- Sc2Be3Sr2B2O11 [I-4m2]: DFT (r2SCAN) ρ 3.94 g/cm³, formation energy ΔE_cp relative to the most competing phases 170 meV per atom, cohesive energy 6.38 eV/atom